First-principles data

At the HSE06 hybrid DFT level, Hf on Al's site next to interstitial O in alpha-Al2O3 in R-3c (charge 0, spin 1/2, about C1 symmetry, nucleus: Al with 7 O at 1.88 to 2.12 Å, 1.98 Å from the atom with the most spin) (remark: this charge is never the stable one; the sign means little, as η is near 1) shows a quadrupole coupling constant CQ(²⁷Al) of -2.30 MHz and an asymmetry of the EFG tensor of 0.92. At the r²SCAN on HSE06 geometries level, Ga incorporated on the Al sublattice complexed with Ti incorporated on the Al sublattice in wurtzite AlN (charge 0, spin 1/2, about C1 symmetry, nucleus: Al with 4 N at 1.87 to 1.90 Å, 3.15 Å from the atom with the most spin) shows a quadrupole coupling constant CQ(²⁷Al) of 1.76 MHz and a Voronoi spin population of the atom of 0.004 electrons.